DFT results

With HSE06//r2SCAN+rVV10, we obtain for hydroxylated wurtzite ZnO(0001) with 5.6 bridging OH per nm², in which 3.7 OH per nm² have been swapped for Br (1.08 nm² cell) (remark: the polar slab has an unscreened field) a ΔE$_{vac}$ vs. the unmodified surface (referenced to the potential deep in the slab) of 2.49 eV.

Calculations on Si$_{0.5}$Ge$_{0.5}$(100)-(2×1), with one H on each dimer atom, after replacing 1.6 H per nm² by Cl (1.23 nm² cell) with HSE06//r2SCAN+rVV10 (remark: one random arrangement of the alloy; r2SCAN+rVV10 missed its lab check on level shifts) yield a ΔE$_{vac}$ vs. the unmodified surface (referenced to the potential deep in the slab) of 0.39 eV.

Calculations on Si(110)-H surface (one H on each top Si atom) at an adsorbed HCl coverage of 2.4 per nm² (1.25 nm² cell) with HSE06//r2SCAN+rVV10 (remark: a rebuilt layer, which a real surface needn't reach; r2SCAN+rVV10 missed its lab check on level shifts) yield a ΔE$_{vac}$ vs. the unmodified surface (referenced to the potential deep in the slab) of 0.35 eV.

With r2SCAN+rVV10, we obtain for hydroxylated monoclinic ZrO2(-111), with 4.5 bridging OH per nm², after adsorbing 1.5 HCl per nm² (1.33 nm² cell) (remark: a rebuilt layer, which a real surface needn't reach) a ΔE$_{vac}$ vs. the unmodified surface (referenced to the potential deep in the slab) of 0.48 eV.

With RPBE//r2SCAN+rVV10, we obtain for a rearranged form of amorphous Al2O3 with OH, after replacing 0.9 OH per nm² by Cl (1.11 nm² cell) (remark: one patch of a glass that a learned potential made) a ΔE$_{vac}$ vs. the unmodified surface (referenced to the potential deep in the slab) of 0.31 eV.

With HSE06//r2SCAN+rVV10, we obtain for H-adsorbed Ge(100) (θ = 7.8 H/nm², clean starting surface: p(2×2), buckled dimers) (1.28 nm² cell) (remark: a rebuilt layer, which a real surface needn't reach; r2SCAN+rVV10 missed its lab check on level shifts) a ΔE$_{vac}$ vs. the unmodified surface (referenced to the potential deep in the slab) of -0.15 eV.

With RPBE//r2SCAN+rVV10, we obtain for initially bare m-HfO$_2$($\bar{1}$11) after adsorption of 3.1 HCl/nm² (1.31 nm² cell) (remark: a rebuilt layer, which a real surface needn't reach) a ΔE$_{vac}$ vs. the unmodified surface (referenced to the potential deep in the slab) of 0.78 eV.

Calculations on AlN(10-10), with one NH2 on each top Al and one H on each top N, after adsorbing 6.5 HF per nm² (0.93 nm² cell) with RPBE//r2SCAN+rVV10 yield a ΔE$_{vac}$ vs. the unmodified surface (referenced to the potential deep in the slab) of 0.01 eV.

Calculations on initially bare amorphous InGaZnO4, after replacing 6.0 O per nm² by 2 Cl each (1.16 nm² cell) with RPBE//r2SCAN+rVV10 (remark: a rebuilt layer, which a real surface needn't reach; one patch of a glass that a learned potential made) yield a ΔE$_{vac}$ vs. the unmodified surface (referenced to the potential deep in the slab) of 1.03 eV.

With rev-vdW-DF2//r2SCAN+rVV10, we obtain for a rearranged NH$_2$- and NH-terminated amorphous Si$_3$N$_4$ surface in which 2.6 NH$_2$ groups per nm² have been replaced by chlorine (1.16 nm² cell) (remark: one patch of a glass that a learned potential made) a ΔE$_{vac}$ vs. the unmodified surface (referenced to the potential deep in the slab) of 0.86 eV.

With RPBE//r2SCAN+rVV10, we obtain for a rearranged amorphous SiO$_2$ surface with free OH at an adsorbed HF coverage of 0.7 nm⁻² (1.45 nm² cell) (remark: a rebuilt layer, which a real surface needn't reach; one patch of a glass that a learned potential made) a ΔE$_{vac}$ vs. the unmodified surface (referenced to the potential deep in the slab) of 0.42 eV.

Calculations on initially bare bixbyite In2O3(111), after replacing 6.8 O per nm² by 2 Br each (1.78 nm² cell) with rev-vdW-DF2//r2SCAN+rVV10 (remark: a rebuilt layer, which a real surface needn't reach) yield a ΔE$_{vac}$ vs. the unmodified surface (referenced to the potential deep in the slab) of 1.19 eV.

With r2SCAN+rVV10, we obtain for hydroxylated anatase TiO$_2$(001) (4.7 terminal OH nm⁻²) after exchange of 3.1 OH nm⁻² for Cl (1.28 nm² cell) a ΔE$_{vac}$ vs. the unmodified surface (referenced to the potential deep in the slab) of 0.67 eV.

Calculations on monolayer MoS2, after replacing 5.7 S per nm² by F (1.40 nm² cell) with rev-vdW-DF2//r2SCAN+rVV10 (remark: a rebuilt layer, which a real surface needn't reach) yield a ΔE$_{vac}$ vs. the unmodified surface (referenced to the potential deep in the slab) of -0.20 eV.